DFT results

| Crystal | Case | Method | Remark | Result |
|---|---|---|---|---|
| an O vacancy in amorphous InGaZnO4 | 168-atom sample no. 1 | HSE | a learned potential made the glass; not checked against measurements; the highest saddle's energy is only estimated | Em (long-range, from the deepest site), q = +2 1.55 eV |
| interstitial H in non-crystalline In-Ga oxide of metal ratio In:Ga = 1:2 | sample #7, 180 atoms | HSE06 (relaxed in HSE06) | a learned potential made the glass; the activation energy is too high, to judge by measurements | Em (long-range, from the deepest site), q = +1 1.32 eV |